First-principles data

- BaTi8NbGa26AlO5 [I4mm, #107]: r2SCAN meta-GGA shear elastic modulus 84 GPa, modulus of elasticity 205 GPa
- CuMgInTe3 [Cm, #8]: r²SCAN+rVV10 shear elastic modulus 18 GPa, modulus of elasticity 47 GPa
- Hf2Zr4Ru5Pd2Ag2 [I4/mmm, #139]: r2SCAN meta-GGA shear elastic modulus 75 GPa, modulus of elasticity 196 GPa
- Ca3Y2Hf7Al2Te5 [I4/mmm, #139]: DFT (PBEsol) shear elastic modulus 37 GPa, modulus of elasticity 94 GPa
- TaNbSi [Pnma, #62]: r2SCAN meta-GGA shear elastic modulus 119 GPa, modulus of elasticity 299 GPa
- Na2AlO2 [R-3m, #166]: r2SCAN meta-GGA shear elastic modulus 27 GPa, modulus of elasticity 73 GPa
- stannite copper magnesium tin selenide: r²SCAN+rVV10 shear elastic modulus 22 GPa, modulus of elasticity 58 GPa
- Ta2Co3Be [P6_3/mmc, #194]: r2SCAN meta-GGA shear elastic modulus 95 GPa, modulus of elasticity 246 GPa